Computed values

Al(CH$_{3}$)ClF + HF → AlClF$_{2}$ + CH$_{4}$ (gas-phase protonolysis) by transition-state theory with Eckart tunneling on ωB97M-V//ωB97X-D3(BJ) (remark: this method missed its lab check on rates; overstated, as the saddle lies below the reactants) → log10 of the reaction probability per collision (100 °C, high-pressure limit) -1.8, log10 of the reaction probability per collision (200 °C, high-pressure limit) -2.3, log10 of the reaction probability per collision (300 °C, high-pressure limit) -2.6, log10 of the reaction probability per collision (400 °C, high-pressure limit) -2.7
amorphous ternary oxide containing indium and zinc in a mole ratio of 2 to 1, Zn atom (bonded to 4 O; 3.85 Å from the defect) at interstitial H (charge -1; as a hydroxyl; nearest metals Zn at 2.5 Å, In at 2.5 Å, Zn at 2.5 Å, In at 2.9 Å and Zn at 3.1 Å) by HSE06 on r2SCAN geometries (remark: such values missed their lab check; a learned potential made the glass; it may ionize in a larger cell; metals trap two of the electrons, and in HSE06 such forms are almost never as stable as charge +1) → quadrupole coupling C_Q of ⁶⁷Zn 35.1 MHz
nickel at a Σ5 coincidence-site-lattice symmetric tilt boundary in fcc Al, (210) plane and [001] tilt axis, interstitial occupancy, solute areal density of 2.8×10¹⁴ cm⁻² by PBEsol + Landauer transport (remark: the same calculation in r2SCAN missed its lab check on pure metals' clean boundaries; may not be converged) → specific resistance added to the clean boundary's 0.047 fΩ m², specific resistance 0.433 fΩ m², mean electron reflection probability 39.2 %, Landauer conductance per area 0.9066 ×10¹⁵ S/m²
CH$_{3}$ adsorbed on Al-terminated RuAl(100) precovered with 2.5 (EtCp) per nm², cell cross-section 1.61 nm^2 by rev-vdW-DF2 (remark: the layer rearranges into a higher form than its reference, and a lower one may exist; the search may have missed a lower arrangement of the layer) → net Bader charge on the adsorbate -0.78 e, work function change on adsorption 0.15 eV, highest harmonic wavenumber of the adsorbate 2999 cm-1
perovskite SrHfO$_{3}$ supercell of 8 formula units with 1 Hf replaced by Mg and another 1 by W, most stable ordering found, relaxed to zero stress, space group P$\bar{1}$, pc axes ordered a ≤ b ≤ c, single domain at 0 K, clamped lattice by DFT (PBEsol) (remark: the same calculation in r2SCAN+rVV10 missed its lab check) → mean static permittivity 38.0, static permittivity along a 42.6, static permittivity along b 40.5, static permittivity along c 31.0
α-cristobalite SiO2(101) with 4.9 single silanols per nm², then modified (added HF: 4.9 per nm²), recoil ejection of F from the surface, kick along the outward normal to the F atom, which has no covalent bonds to the surface and lies 1.97 Å below the highest atom, 1.63 nm² cell at 0 K, one trajectory after a recoil of 3.608 eV by r2SCAN molecular dynamics (remark: may be off, as the trajectory didn't conserve energy well) → gain in potential energy (at 98.86 fs) 1.97 eV, gain in potential energy (at 115.78 fs) 1.55 eV, gain in potential energy (at 133.27 fs) 1.89 eV, gain in potential energy (at 151.78 fs) 2.13 eV, gain in potential energy (at 172.07 fs) 2.43 eV
α-Al2O3 [R-3c], Ag on Al's site, charge +1, spin 1/2, about C1 symmetry by hybrid DFT (HSE06) → net spin on all the Ag atoms 0.34 electrons, net spin on all the Al atoms -0.01 electrons, net spin on all the O atoms 0.67 electrons
Cu [Fm-3m], Al-Co pair (Al on Cu's site and Co on Cu's site), 108-site supercell, 3.57 Å apart, on lattice sites 3.57 Å apart, sharing 4 host neighbours by DFT (r2SCAN) → change in the relaxation volume on pairing -0.1 Å³, largest displacement of a host atom 0.02 Å, Bader charge of Al 1.76 e, shortest Al-Cu distance 2.54 Å, displacement of Al off the lattice site 0.00 Å, Bader charge of Co 0.20 e